| Compound | Space group | System | Functional | Remark | Result |
|---|---|---|---|---|---|
| a-SiO₂ with a surface OH coverage of 4.1 per nm² | - | bis(ethylcyclopentadienyl)ruthenium adsorbed on a full inhibitor layer of acetylacetone (enol) (bound by Hacac → C5H7O2* + H*; 0.7 per nm²), A = 1.45 nm² per cell | r²SCAN+rVV10 | one patch of a glass that a learned potential made; the slab has a lower form | shortest distance from the molecule's Ru to the surface's H 2.54 Å; height of the precursor's Ru above the undisturbed layer's top heavy atom -1.3 Å; net Bader charge of the adsorbed molecule 0.08 e |
| gaseous IrH2F2⁻ | - | singlet, anion of: difluorodihydridoiridium | PBE0-D3(BJ)//ωB97X-D3(BJ) | - | electronic energy of the triplet relative to the singlet 0.36 eV |
| W | Im3̄m | freestanding [100]-oriented nanowire, 0.44 nm in diameter,, 3 atoms/cell | PBEsol on rescaled r²SCAN geometries | - | density of states at the Fermi level 1.68 states/(eV atom) |
| 4H-SiC | P63mc | Sb on Si's site, 4H polytype, hexagonal (h) Si site, charge +1, no free-carrier scattering, averaged over directions | HSE06 (partly with r²SCAN force constants) + T-matrix and Boltzmann transport | the same calculation in r2SCAN missed its lab check on dopants that give free carriers; the defect's scattering is probably a little low; from a small supercell, whose images affect the defect strongly | lattice thermal conductivity at 300 K (1e17 defects/cm³) 466 W/(m K); lattice thermal conductivity at 300 K (1e18 defects/cm³) 433 W/(m K); lattice thermal conductivity at 300 K (1e19 defects/cm³) 329 W/(m K); lattice thermal conductivity at 300 K (1e20 defects/cm³) 174 W/(m K) |
| single gas-phase pair of neutral O and Cd atoms | - | lowest electronic state found, head-on collision, vs. center-of-mass energy | scalar-relativistic LDA | not checked against measurements | distance of closest approach (at 1000 eV) 0.4585 Å; distance of closest approach (at 3000 eV) 0.2969 Å |
| wurtzite-phase Al₀.₇₅Sc₀.₂₅N (0001) layer between two grounded N-terminated ZrN (111) contacts | - | 8 cation layers thick, ordered alloy with zigzag minority-cation chains, rock-salt ZrN strained to match the film, single domain | RPBE on r²SCAN+rVV10 geometries | not checked against measurements; an electrode reconstructed; an interface reacted | out-of-plane electric field in the film (negative if it opposes the polarization) -3.0 MV/cm |
| an O vacancy with added 2 H near the interface of amorphous SiO2 on amorphous InGaZnO4 | - | 1.6 Å into the amorphous SiO2 from interface 1 | HSE06 | one site in one model; the passivant doesn't stay bonded at the defect; includes a wider rearrangement of the stack; its depth differs with its charge; not checked against measurements | binding energy (positive if bound) relative to 2 separate atoms of interstitial H 4.1 Å into the amorphous SiO2 (Fermi level at the VBM of amorphous InGaZnO4) 1.06 eV |
| a-Al₂O₃ with a surface OH coverage of 7.2 per nm² | - | methylsilane adsorbed, A = 1.11 nm² per cell | transition-state theory on ωB97M-V//r²SCAN+rVV10 | not checked against measurements; includes a surface proton's move; one patch of a glass that a learned potential made; the slab has a lower form | Arrhenius activation energy of molecular desorption (250 °C) 0.48 eV; log10 of the rate constant of molecular desorption in s⁻¹ (150 °C) 9.9; log10 of the rate constant of molecular desorption in s⁻¹ (250 °C) 11.0; log10 of the rate constant of molecular desorption in s⁻¹ (350 °C) 11.8; log10 of the rate constant of molecular desorption in s⁻¹ (450 °C) 12.3 |
| paired Y_Zr and V_O at the 180° DW on (010) in o-ZrO₂ (Pca2_1) | - | tetragonal mode preserved across the wall, polar layers in registry, charge state +1, defect pair at (0, 0, 0) and (0.25, -0.25, 0.25) in the nonpolar parent cell, 3-fold coordinated O site, one pair per 54 Å² of wall, wall motion with O remaining inside its cation tetrahedron | LDA on r²SCAN+rVV10 geometries | not checked against measurements | barrier for the same area of wall without the defect 0.174 eV |
| gas-phase reaction Al(iPr-amd)I2 → AlHI2 + CH3CH(CH3)NC(CH3)NC(CH3)CH3 | - | iPr-amd: N,N'-diisopropylacetamidinate | rev-vdW-DF2//PBE0-D3(BJ) | the same calculation in ωB97M-V missed its lab check on main-group barriers; the saddle lies below the separated products; a bond opens before this saddle, over an unknown barrier | activation enthalpy at 298 K (one step) 162.6 kJ/mol |
| GaN | - | Ga-site Li, charge -1, spin 1/2, about C3v symmetry, nucleus: Ga with 4 N at 1.95 to 1.96 Å, 2.97 Å from the atom with the most spin | DD-PBE0 on HSE06 geometries | the isotropic part lacks core polarization | isotropic ⁶⁹Ga hyperfine coupling a -4.36 MHz; axial ⁶⁹Ga hyperfine coupling b (A∥ = a + 2b) 0.32 MHz |
| rock-salt MgO with 1 Sr for Mg in 16 formula units | - | stress-free, space group Im-3m, pseudocubic axes a ≤ b ≤ c | r²SCAN+rVV10 | this method missed its lab check | soft-mode frequency along a 260 cm-1; soft-mode frequency along b 260 cm-1; soft-mode frequency along c 260 cm-1; soft-mode share of the ionic permittivity along a 0.16; soft-mode share of the ionic permittivity along b 0.16; soft-mode share of the ionic permittivity along c 0.16 |
| cubic Y₂O₃ | - | interstitial Si, in the lowest-lying minimum on its diffusion path | HSE06 | not checked against measurements | relaxation volume (charge +4, Fermi level at the valence band top) 22.0 Å³; relaxation volume (charge +4, Fermi level at the conduction band bottom) 40.6 Å³ |
| AlN | - | migration of the Ru interstitial, path: the lowest for long-range travel within one plane, charge +2 | HSE06 | not checked against measurements | migration barrier 3.46 eV |
| a-In–Ga–Zn–O with cation ratio In:Ga:Zn = 1:4:1 | - | O atom (bonded to 1 In and 2 Ga; 2.42 Å from the defect) at interstitial H (charge +1; as a hydroxyl; nearest metals In at 2.5 Å, In at 2.7 Å, Ga at 3.0 Å, In at 3.2 Å and In at 3.3 Å) | r²SCAN | such values missed their lab check; a learned potential made the glass | quadrupole coupling C_Q of ¹⁷O 4.36 MHz; field-gradient asymmetry η 0.14 |
| a-HfO₂ with a surface OH coverage of 6.7 per nm² | - | reaction [C2H5O]* + MoO2Cl2 → Cl* + [C2H5O]MoO2Cl at a full inhibitor layer of ethanol (bound by EtOH + OH* → C2H5O* + H2O; 5.9 per nm²), A = 1.19 nm² per cell | r²SCAN+rVV10 | not checked against measurements; from a constrained structure, not a true saddle; one patch of a glass that a learned potential made; the constraint may raise the top | transition-state energy (relative to the separated reactants) -0.33 eV; activation barrier (from the adsorbed state) 0.21 eV |
| the gas-phase dissociative electron attachment e⁻ + WOF → WF + O⁻ | - | - | B2GP-PLYP-D3(BJ)//ωB97X-D3(BJ) | not checked against measurements | thermochemical threshold energy at 0 K 6.58 eV |
| the gas-phase reaction NiCl → Ni + Cl | - | - | CCSD(T)//PBE0-D3(BJ) | a ground state's spin is unsure; a large T1 diagnostic | bond dissociation enthalpy at 298 K 341.6 kJ/mol |
| a shorted capacitor of tetragonal (P4mm) PbTiO3 (001) between SrO-ended SrNbO3(001) electrodes | - | 17 cation planes thick, ending in TiO2, cubic perovskite SrNbO3 strained to fit the film, abrupt single-domain model, planes counted from the interface that the polarization points away from | r²SCAN+rVV10 | not checked against measurements | mean cation Bader charge in cation plane 7 2.28 e; mean cation Bader charge in cation plane 8 1.43 e; mean cation Bader charge in cation plane 9 2.28 e; mean cation Bader charge in cation plane 10 1.43 e; mean cation Bader charge in cation plane 11 2.28 e; mean cation Bader charge in cation plane 12 1.42 e |
| cubic CaF₂ | - | interstitial Ru | G0W0@r²SCAN + r²SCAN relaxation energies | a lower state may be missing; less sure for a partly filled d or f shell; a charge may not be stable; an unsure finite-size correction; the host's gap may be too narrow; not converged with the cell's size; not checked against measurements | transition level above valence band (-3/-4) 11.05 eV |
| aqueous conversion of [Cu(NO3)2(H2O)4] (octahedral, doublet, ligand bound by 2 O) to [Cu(NO3)2(H2O)2] (square planar, doublet, ligand bound by 2 O) | - | balanced by liquid water; ligand, in any protonation state: nitrate | LC-ωPBE-D3(BJ)/SMD//B3LYP-D4 with no outer waters | not checked against measurements | standard Gibbs energy change at 25 °C -11.7 kJ/mol |
| gaseous c-C4F8 | - | name: octafluorocyclobutane | r²SCAN-D4//ωB97X-D3(BJ) | this method's mean absolute error is over its lab check's limit | vertical ionization energy 11.20 eV; adiabatic electron affinity 0.95 eV |
| Ir_2 cluster on Si(111):H with each top-layer Si atom bonded to one H | - | lowest-energy motif found, surface reactions not excluded | r²SCAN+rVV10 | this method missed its lab check; it reacts with the surface, and a lower structure may well be missing | binding energy per atom against isolated adatoms (positive if bound) 0.68 eV; energy per atom relative to the bulk metal 1.71 eV; binding energy per atom against free atoms (positive if bound) 5.86 eV |
| H-covered InP(001)-2×2 | - | neutral Al atom on In's site, one H on each dimer, 1.39 nm² cell | r²SCAN+rVV10 | - | mean length of the Al atom's bonds to the host (in the second atomic layer) 2.42 Å; mean length of the Al atom's bonds to the host (in the fourth atomic layer) 2.37 Å; mean length of the Al atom's bonds to the host (in the sixth atomic layer) 2.39 Å; mean length of the Al atom's bonds to the host (in the eighth atomic layer) 2.38 Å; mean length of the Al atom's bonds to the host (in the tenth atomic layer) 2.40 Å |